{"compound": "La3PtSe2", "space_group": "#71", "method": "r2SCAN+rVV10", "interband ε2 at 3 eV": 3.9, "interband ε2 at 5 eV": 9.5}
{"compound": "AuCoNSr2", "space_group": "#123", "method": "r2SCAN", "shear modulus [GPa]": 37.3, "E [GPa]": 95.0, "negative ratio of transverse to axial strain": 0.27, "crystal density [g/cm3]": 7.09, "hydrostatic bulk modulus [GPa]": 66.9, "elastic anisotropy index Aᵁ": 1.4}
{"compound": "BrClHTm", "space_group": "#186", "method": "r2SCAN+rVV10", "mean atoms-in-molecules (AIM) charge on Tm [e]": 1.99, "mean atoms-in-molecules (AIM) charge on H [e]": -0.62, "mean atoms-in-molecules (AIM) charge on Br [e]": -0.65, "mean atoms-in-molecules (AIM) charge on Cl [e]": -0.72}
{"compound": "AtBr2La", "space_group": "#11", "method": "r2SCAN+rVV10", "occupied Br 4p band center relative to the valence band maximum [eV]": -2.63}
{"compound": "trigonal H3Ho", "method": "r2SCAN", "average Bader volume of Ho [Å^3]": 14.3, "average Bader volume of H [Å^3]": 7.6}
{"compound": "La2ScAl3", "space_group": "R-3m", "method": "r2SCAN", "real part of the relative permittivity at 633 nm": -6.2, "imaginary part of the dielectric constant at a wavelength of 633 nm": 22}
{"compound": "Cu2PtRh", "space_group": "#166", "method": "r2SCAN", "μ_0M_s [T]": 0.11, "spin polarization at the Fermi level [%]": -47}
{"compound": "Ca2CoNPt", "space_group": "#123", "method": "r2SCAN", "density of states at the Fermi level with spin-orbit coupling [per eV per atom]": 0.02, "cohesive energy with SOC [eV per atom]": 4.49}
{"compound": "AuCa6Ni2", "space_group": "#71", "method": "r2SCAN", "CIELAB lightness": 80, "redness (a*)": 2, "CIELAB b*": 1, "C* value in CIELAB color space": 3}
{"compound": "ordered Mg0.8Zn0.2Rh", "space_group": "#123", "method": "r2SCAN", "Vzz(Zn) [×10²¹ V/m²]": -0.23, "EFG asymmetry parameter η at the Zn site": 0.00, "modulus of the zinc nuclear quadrupole coupling e²Qq/h [MHz]": 0.686, "highest-frequency Zn NQR line [MHz]": 0.206}
{"compound": "Au2Ga2ScZn2", "space_group": "#166", "method": "r2SCAN", "wavelength of the reflectance dip [nm]": 410, "minimum reflectance of the dip [%]": 46}
{"compound": "Ni3SiY4", "space_group": "#25", "method": "r2SCAN", "real part of the relative permittivity at 633 nm": -4.5, "imaginary part of the dielectric constant at a wavelength of 633 nm": 19}
{"compound": "EuRu4Sb12", "space_group": "Im-3", "system": "121Sb Mössbauer spectrum", "method": "r2SCAN", "isomer shift at Sb nuclei (InSb standard) [mm/s]": -0.32, "eQV_zz(Sb) [mm/s]": 8.09, "Vzz(Sb) [×10²¹ V/m²]": -18.4, "EFG asymmetry parameter η at the Sb site": 0.45}
{"compound": "F6Fr2Zn", "space_group": "#225", "method": "r2SCAN", "ΔHf [eV per atom]": -2.23}
{"compound": "GaSe5SnSr2", "space_group": "#36", "method": "r2SCAN+rVV10", "Sr 4d partial density of states at the Fermi level per eV per Sr atom": 0.11, "Ga 4s partial density of states at the Fermi level per eV per Ga atom": 0.079, "Ga 4p partial density of states at the Fermi level per eV per Ga atom": 0.072, "Sn 5s partial density of states at the Fermi level per eV per Sn atom": 0.98, "Sn 5p partial density of states at the Fermi level per eV per Sn atom": 0.13, "Se 4p partial density of states at the Fermi level per eV per Se atom": 0.37}
{"compound": "Pd8Au2Ge", "space_group": "C2/m", "method": "r2SCAN", "absorption cross section per particle volume (C_abs/V) for a small sphere immersed in water, 400 to 700 nm [μm²/μm³]": 18, "absorption cross section per particle volume (C_abs/V) for a small sphere immersed in water, 700 to 1350 nm [μm²/μm³]": 3.9}
{"compound": "AlCaMgY", "space_group": "#216", "method": "r2SCAN", "elastic constant C11 [GPa]": 67.1, "elastic constant C12 [GPa]": 34.1, "elastic constant C44 [GPa]": 49.1}
{"compound": "AgAsSe4Tl2", "space_group": "#1", "method": "r2SCAN+rVV10", "Vzz(Ag) [×10²¹ V/m²]": 15.4, "EFG asymmetry parameter η at the Ag site": 0.17, "Vzz(As) [×10²¹ V/m²]": 1.45, "EFG asymmetry parameter η at the As site": 0.10, "modulus of the arsenic nuclear quadrupole coupling e²Qq/h [MHz]": 10.9, "highest-frequency As NQR line [MHz]": 5.46}
{"compound": "Mn3O4F2", "space_group": "C2/m", "method": "r2SCAN+U shifted to the HSE06 gap", "long-wavelength limit of the optical refractive index n∞": 2.40, "electronic contribution to the dielectric constant": 5.77, "index of refraction at 589 nm": 2.93, "Δn (long-wavelength limit)": 0.146, "birefringence at 589 nm": 0.481, "direct absorption edge (α = 1 μm⁻¹) [eV]": 2.08}
{"compound": "Ca2Mg2N4Pu", "space_group": "#12", "method": "r2SCAN", "average electron effective mass [m₀]": 0.61}
{"compound": "AlAuY2", "space_group": "#123", "method": "r2SCAN", "real part of the relative permittivity at 633 nm": -0.30, "imaginary part of the dielectric constant at a wavelength of 633 nm": 18}
{"compound": "BaO4S", "space_group": "#63", "method": "r2SCAN + SOC", "VB spin splitting [meV]": 0.00, "linear-in-k valence-band spin-splitting parameter [eV Å]": 0.00, "spin splitting ΔCB [meV]": 0.00, "spin-splitting parameter α of the conduction band [eV Å]": 0.00}
{"compound": "Na2Se2TeZr", "space_group": "#12", "method": "r2SCAN+rVV10", "computed band gap [eV]": 1.23}
{"compound": "AsHg2O7V", "space_group": "#8", "method": "r2SCAN", "E_hull [meV atom⁻¹]": 14, "cohesive energy (E_coh) [eV per atom]": 3.96, "crystal density [g/cm3]": 6.65, "spin-orbit-corrected formation energy per atom [eV per atom]": -1.376}